First-principles data

PET-OMat-S (machine-learned potential) gives ordered Sn0.4Ge0.6 in R3m, no. 160 a volume of 28.9 Å³ per atom.